- ZnO2 (space group Pa-3): MACE-MPA-0 (machine-learned potential) Voigt–Reuss–Hill shear modulus 50.73 GPa, E_Hill 135.7 GPa, elastic stiffness constant C11 189.8 GPa, elastic stiffness constant C12 113.2 GPa, elastic stiffness constant C44 61.25 GPa, ν_VRH 0.337
- L10 NiPt (space group P4/mmm, No. 123), Cd replacing Pt (CdPt), 12.5% Cd substitution: MS-B86bl (remark: doubtful: the cells may be in different spin or electronic states, so their differences needn't come from the stated change) N(E) within ~0.4 eV of E_F 1.054 states/eV per atom, spin polarisation of the electronic states near the Fermi level -46.98 %, net spin magnetisation per cell 8.558 μ_B, highest spin moment of any atom 0.830 μ_B
- CoRh8 (space group I4/mmm, No. 139): MACE-MPA-0 (machine-learned potential) (remark: not the ground state) formation enthalpy 0.0 eV atom⁻¹
- As3In5NSb (space group R3m, No. 160), (11-20) surface plane, 6.3-Å-thick slab: HSE06 hybrid DFT calculated band gap 1.1 eV
- TaW (space group P-1), neutral N interstitial, 32-atom cell: r2SCAN meta-GGA maximum atomic displacement in the host lattice 0.313 angstrom
- AgCo2NbNi2 (space group Imm2, No. 44): DFT (PBEsol) mass per unit volume 9.915 g/cc, average distance from each atom to its closest neighbor 2.469 angstrom, unit-cell edge length a 4.657 angstrom, b-axis lattice constant 4.695 angstrom, lattice parameter c 6.680 angstrom, average distance between Co and its 6 nearest neighbours 2.343 angstrom
- AgGeLaTe3 (space group P21/m, No. 11), neutral Te-site vacancy (VTe) (next to 1 Ag, 2 Ge and 3 La), 24-atom cell, chemical potentials of the pure elements: HSE06 hybrid DFT (remark: doubtful: it includes the strain energy of another functional's geometry) formation enthalpy 2.5 eV
- As2BiY3 (space group P-3m1, No. 164), (10-10) surface plane, 3.6-Å-thick slab: r2SCAN meta-GGA surface formation energy 1.4 J m-2
- Cd3MgSe4 (space group P3m1, No. 156), Sb replacing Se (SbSe) (site 1 of 4), 1 in every 16 substituted: DFT (PBEsol) (remark: doubtful: the moment doesn't fit the electron count, so bands are partly filled on this k-mesh) net spin magnetisation per cell 0.556 μ_B, highest spin moment of any atom 0.155 μ_B
- BrSbSr2 (space group I41/amd, No. 141): SOGGA (remark: doubtful) one-third of the trace of the high-frequency dielectric tensor 7.863, directionally averaged long-wavelength refractive index 2.804
- C2CuNZr4 (space group R-3m, No. 166), neutral C-site vacancy (VC), 32 atoms per supercell: r2SCAN meta-GGA (remark: doubtful: the cells may differ in a second way, such as a distortion that only some of them made, so their differences needn't come from the stated change) N(E) within ~0.4 eV of E_F 0.468 states/eV per atom
- AlMn2O6 (space group P-31m, No. 162): r2SCAN+rVV10 N(E) within ~0.2 eV of E_F 0.534 states/eV per atom, spin polarisation of the electronic states near the Fermi level 99.95 %, highest spin moment of any atom 2.444 μ_B
- V2Se3 (space group P-1), (010) surface, 13.2 Å film: r2SCAN meta-GGA (remark: not the ground state) IP 5.2 eV
- AuCu8 (space group I4/mmm, No. 139), (100) surface plane, 11.6-Å-thick slab: DFT (PBEsol) work function Φ 4.5 eV
- Cu2RhSc3 (space group P-3m1, No. 164), (10-10) surface plane, 7.8-Å-thick slab: HSE06 hybrid DFT calculated band gap 0.0 eV
- β-molybdenum disilicide, C replacing Si (CSi), 1 in every 18 substituted: HSE06 hybrid DFT calculated largest gap near E_F 0.420 eV, calculated HOMO-LUMO gap 0.420 eV